Calculations on an N vacancy with added F near the interface of Si3N4 on the polar faces of Al0.25Ga0.75N (1.2 Å into the amorphous Si3N4 from interface 1, the metal face, (0001), of Al0.25Ga0.75N against Si3N4) with r2SCAN (remark: one site in one model; shallow levels aren't counted) yield an equilibrium charge state with E_F = E_VBM of Al0.25Ga0.75N of 2 e and a stable charge state at the CBM of Al0.25Ga0.75N of 0.00 e. With RPBE//r2SCAN+rVV10, we obtain for the etch step *RhBr2 + *Br → RhBr3(g) (the Rh is an adatom, and takes Br from the terrace) on Rh(111) with 4.0 Br per nm² on its terrace (0.99 nm² cell) (remark: not checked against measurements; its electronic state is in doubt; r2SCAN+rVV10's magnetism here may be an artefact) a ΔE_r for forming the adsorbed products, before they desorb of -0.02 eV. Calculations on an O atom (bonded to 3 In and 1 Ga; 3.48 Å from the defect) at interstitial H (charge -1; as a hydroxyl; nearest metals Ga at 2.3 Å, Ga at 2.4 Å, In at 2.6 Å, In at 2.8 Å and Ga at 3.0 Å) in amorphous In-Ga-O with In:Ga = 2:1 with LAK on r2SCAN geometries (remark: such values missed their lab check; a learned potential made the glass; it may ionize in a larger cell; metals trap two of the electrons, and in HSE06 such forms are almost never as stable as charge +1; includes a lasting rearrangement of the glass) yield a ¹⁷O quadrupole coupling C_Q (eQV_zz/h) of -2.97 MHz. Calculations on a Ga atom (neighbours O at 1.84, 1.85 and 1.91 Å; H at 1.57 Å; nearest metal Zn at 2.96 Å; 1.57 Å from the defect) at interstitial H (charge -1; as H on metal; nearest metals Ga at 1.6 Å, Ga at 2.7 Å, Zn at 2.8 Å, Zn at 3.0 Å and Ga at 3.0 Å) in amorphous Ga-Zn-O with Ga:Zn = 2:1 with r2SCAN (remark: such values missed their lab check; a learned potential made the glass; usually not the lowest form at this charge; includes a lasting rearrangement of the glass) yield a ⁷¹Ga quadrupolar coupling constant C_Q of 22.3 MHz and an asymmetry parameter of the nuclear quadrupole interaction of 0.49.